First-principles data

Compound  Space group  Method  Lowest optical phonon at the zone centre (negative if imaginary) [cm⁻¹]
orthorhombic In1 Sc2 Zn1  Pmmm, No. 47  HSE06 hybrid DFT  114.7
SbB3As4  P-4m2  HSE06 hybrid DFT  -61.78
Cd2Hg3Te5  I-4m2  Stillinger-Weber (force field)  31.96
trigonal K1 O2 Tl1  P-3m1, No. 164  DFT (PBEsol)  68.78